Q: What does HSE06 on r2SCAN geometries give for an O vacancy holding one H (charge 0; as H on metal; the missing O was bonded to 1 In, 1 Ga and 1 Zn; nearest metals Ga at 2.1 Å, Zn at 2.2 Å, In at 2.2 Å, Zn at 3.3 Å and Zn at 3.5 Å) in amorphous oxide with a metal composition of In:Ga:Zn = 1:3:6 (remark: not checked against measurements; a learned potential made the glass; it may ionize in a larger cell; this form is never the stable one in HSE06)?
A: The rms EPR linewidth ΔB_rms (whole pattern, In, Ga and H hyperfine structure) is 158.1 mT, the root-mean-square width of the entire electron spin resonance spectrum arising from indium, gallium and hydrogen hyperfine interactions (neglecting the nucleus that broadens it most) is 19.9 mT and the participation ratio P of the spin distribution (~150-atom cell, whole cell = 1) is 0.020.

Task: estimate the DFT-HSE06 result for an oxygen–vacancy defect pair (O_P–V_Ga) in Ga1 P1 (charge 0, spin 1, about C3v symmetry, nucleus: P with 4 Ga at 2.36 to 2.37 Å, 3.91 Å from the atom with the most spin, mean of 3 alike) (remark: the isotropic part lacks core polarization).
Answer: A_iso(³¹P) 10.7 MHz and dipolar ³¹P hyperfine coupling T (A∥ = A_iso + 2T) 6.39 MHz